crystal, space group, system, theory, remark, result
monoclinic PdCoRu2Si8, P2/m, -, r²SCAN+rVV10, doubtful: it includes the strain energy of another functional's geometry, formation energy -0.29 eV per atom
L12 Ir3Ta, -, -, r²SCAN+rVV10, -, elastic constant C44 284.0 GPa; Poisson's ratio (Hill average) 0.232; longitudinal speed of sound in a polycrystal 5.614 km/s; transverse speed of sound in a polycrystal 3.318 km/s; elastic Debye temperature 446.8 K
D022 Pd3Nb, -, -, r2SCAN meta-GGA, -, density of states within about 0.4 eV of the Fermi level 0.478 states/eV per atom
diarsenic trisulfide, -, "two-dimensional (2D) nanosheet, -1% uniaxial strain in its plane, at right angles to a shortest lattice vector", DFT (PBEsol), -, "energy relative to the unstrained cell 0.126 meV/atom; uniaxial stress, positive in tension -0.066 N/m"